HSE06 ΔSCF on r2SCAN geometries run on 4H-SiC (P6_3mc, #186), complex formed by a P-for-Si substitution and a Si vacancy defect, 4H polytype, charge -3, on the Si site with 4 C at 1.88 to 1.89 Å and the Si site with 4 C at 1.89 to 1.90 Å, atom: P with 4 C at 1.69 to 1.85 Å, part of the defect (remark: such values missed their lab check, which had only other elements) finished: core-level P 2p binding-energy shift (relative to P on Si's site at charge +1) = -2.00 eV